Calculated properties

compound & space group & case & method & remark & result \\
\hline
Mg$_{2}$SiTe$_{4}$ & I$\bar{4}$2m, No. 121 & neutral antisite Si on the Te sublattice (Si$_\text{Te}$), 56-atom supercell & LDA & - & calculated largest eigenvalue gap in the neighborhood of the Fermi level 1.243 eV; calculated energy gap between occupied and unoccupied states 1.243 eV \\
Ba$_{2}$MgTeO$_{6}$ & Fm$\bar{3}$m, No. 225 & substitutional Sc impurity at the Ba site (Sc$_\text{Ba}$), site fraction 1/8 & r²SCAN & - & substitution energy 2.1 eV \\
Zr$_{2}$S$_{3}$ (11$\bar{2}$0) & R$\bar{3}$, No. 148 & 6.1 Å thick film & PBEsol & - & work function Φ 4.4 eV \\
La$_{4}$Fe$_{3}$CoSn$_{4}$N$_{4}$ & I$\bar{4}$2m, No. 121 & - & HSE06 & - & largest single-site spin moment (m$_{max}$) 2.823 Bohr magnetons \\
L12 TaCo$_{3}$ & - & substitutional Pd impurity at the Ta site (Pd$_\text{Ta}$), site fraction 1/8 & PBEsol & - & length of lattice vector a 3.598 Å; mean distance between the dopant and its 12 nearest neighbours 2.521 Å; volumetric strain based on volume per atom 0.737 % \\
BaIrGa$_{2}$ (10$\bar{1}$0) & P6$_{3}$/mmc, No. 194 & 3.7 Å thick film & PBEsol & - & specific surface energy 1.1 J m⁻² \\
Pd$_{5}$CuIn$_{2}$ & Pbam, No. 55 & substitutional Ag impurity at the Cu site (Ag$_\text{Cu}$), site fraction 1/4 & r2SCAN+SOC & doubtful: it includes the strain energy of another functional's geometry & substitution energy 0.1 eV \\
YScAsSe & R3m, No. 160 & - & LDA & - & mean density of states in a window of roughly ±0.4 eV centred on E$_{F}$ 0.469 states/eV per atom \\
Zr$_{5}$NbB$_{3}$C$_{2}$ & C2/m, No. 12 & - & HSE06 & - & V/N 15 A^3/atom \\
TaPd$_{6}$Al & P4/mmm, No. 123 & neutral O interstitial (O$_\text{i}$), 32-atom supercell & r²SCAN & - & max. displacement of host atoms 0.421 Å \\
Ru$_{2}$Co$_{3}$Cu$_{5}$ & P$\bar{6}$m2, No. 187 & - & OFR2 & doubtful: it includes the strain energy of another functional's geometry & ΔH$_{f}$ 0.1 eV/atom \\
MoRh$_{2}$Co (100) & I4/mmm, No. 139 & 3.8 Å thick film & LDA & - & mean density of states in a window of roughly ±0.2 eV centred on E$_{F}$ 1.856 states/eV per atom; largest single-site spin moment (m$_{max}$) 1.449 Bohr magnetons \\
Rb$_{2}$PdH$_{6}$ & Fm$\bar{3}$m, No. 225 & neutral native H interstitial (H$_\text{i}$), 36-atom supercell, referenced to the pure elements & PBEsol & - & E$_{f}$ 1.0 eV \\
Pd$_{7}$Cu$_{4}$In & P$\bar{1}$, No. 2 & neutral antisite Pd on the Cu sublattice (Pd$_\text{Cu}$) (next to 3 Cu and 9 Pd), 24-atom supercell & r²SCAN & doubtful: the average over energy may be far from the value at the Fermi level itself, and can even change the other way & mean density of states in a window of roughly ±0.4 eV centred on E$_{F}$ 0.634 states/eV per atom \\
Au4AgCu2 & Pbam & neutral Au vacancy (11-fold site), 28-atom cell & HSE06 & - & mean density of states in a window of roughly ±0.4 eV centred on E$_{F}$ 0.232 states/eV per atom \\
W4AlSe8 & F-43m & - & r²SCAN & - & mean density of states in a window of roughly ±0.4 eV centred on E$_{F}$ 0.564 states/eV per atom \\